Calculated properties

Crystal  Symmetry  Case  Method  Remark  Transition level above valence band (+1/0) [eV]  Transition level below conduction band (+1/0) [eV]
monoclinic HfO2  P21/c, monoclinic  Na_Hf center, total magnetic moment 2 μB for q = +1 and 1 μB for q = 0  r2SCAN meta-GGA  the same atoms are lower as another defect; one charge would lose its carrier to a band; this method missed its lab check  -0.03  4.62
4H-SiC  P63mc  Pt on Si's site, on the hexagonal site of Si, net spin 1 μB at charge +1 and 2 μB at charge 0  DD-r²SCAN  the spin is unsure  1.27  2.23